Calculated properties

formula & symmetry & system & functional & remark & result \\
\hline
PbFe2SnO6 & P4/mmm & at 6 GPa & PBEsol & - & computed VBM–CBM gap 0.00 eV \\
LiMnVF6 & P42nm & - & MS2 & doubtful: it includes the strain energy of another functional's geometry & formation energy per atom -2.87 eV/atom \\
Ni3Al4 & C2/m & +2.25% shear strain between [001] and [010] & vdW-DF-cx & - & density of states within about 0.2 eV of the Fermi energy 0.493 states/eV per atom \\
TiNbCuAl5 & P4/mmm & +1% biaxial strain in the (001) plane & PBEsol & - & density of states within about 0.2 eV of the Fermi energy 0.773 states/eV per atom; total energy per atom referenced to zero strain 2.478 meV per atom; mean in-plane normal stress in the tension-positive convention 2.638 GPa \\